Simulation summary

When a complex of H in an interstitial position and Y incorporated on the Hf sublattice (H_i–Y_Hf) in HfO2 (space group No. 29) (defect charge -1, electron spin 1/2, point symmetry ~C1) is calculated with PBEsol on HSE06 geometries (remark: this charge is never the stable one; the electron may be partly the host's own), the net spin on all the H atoms is 0.43 electrons, the net spin on all the Hf atoms is 0.12 electrons, the net spin on all the O atoms is 0.46 electrons and the net spin on all the Y atoms is 0.00 electrons.
When a complex of H in an interstitial position and N incorporated on the P sublattice (H_i–N_P) in zinc-blende InP (space group No. 216) (q = 0, S = 1/2, approximately C_3v symmetry) is calculated with DD-PBE0 on HSE06 geometries, the net spin on all the H atoms is 0.20 electrons, the net spin on all the In atoms is 0.40 electrons, the net spin on all the N atoms is 0.06 electrons and the net spin on all the P atoms is 0.34 electrons.
When a complex of H in an interstitial position and Sc incorporated on the Hf sublattice (H_i–Sc_Hf) in HfZrO4 (space group No. 7) (polar orthorhombic polymorph, (001) planes occupied alternately by hafnium and zirconium, defect with net charge -1, electron spin 1/2 and symmetry close to C1) is calculated with PBEsol on HSE06 geometries (remark: this charge is never the stable one), the net spin on all the H atoms is 0.17 electrons, the net spin on all the Hf atoms is 0.11 electrons, the net spin on all the O atoms is 0.28 electrons, the net spin on all the Sc atoms is 0.01 electrons and the net spin on all the Zr atoms is 0.44 electrons.